amorphous SiO<sub>2</sub> surface with 4.1 OH groups per nm², band of the Si-O stretch of OH bonded to Si (the lower in wavenumber of 2 such; 2 modes per cell) at the reacting site after the step O-H* + SiMe3(OMe) → O-SiMe2(OMe)* + CH4, simulation cell of 1.5 nm² | r2SCAN+rVV10 (remark: not checked against measurements; one small patch, and a learned potential made the glass; the product may have lower forms) | infrared intensity I<sub>⊥</sub> (per cell, field perpendicular to the surface plane) 26 km/mol